Calculated properties

Q: What does PET-OMAD-S (machine-learned potential) give for Ta₂SiGe in Pmm2 (+1% axial strain in the [010] direction) (remark: without LO-TO splitting)?
A: The top optical phonon is 377 cm-1.

Task: estimate the PET-OMat-S (machine-learned potential) result for SrAs2O6 in P-31m (remark: without LO-TO splitting).
Answer: top optical phonon 709 cm-1